Simulation summary

Q: What does DFT-HSE06 give for an O vacancy near the interface of amorphous Al2O3 on amorphous InGa3Zn2O8 (0.7 Å into the amorphous Al2O3 from interface 1, at a site bonded to 3 Al) (remark: one site in one model; shallow levels aren't counted; a lower structure may be missing)?
A: The stable charge across the gap of amorphous InGa3Zn2O8 is 2 e.

Q: What does DFT-r2SCAN give for V_O with added F near the a-HfO2/a-InGa3Zn2O8 interface (0.7 angstroms inside the InGa3Zn2O8 (amorphous) from interface 1) (remark: one site in one model; shallow levels aren't counted)?
A: The stable charge across the gap of amorphous InGa3Zn2O8 is 1 e.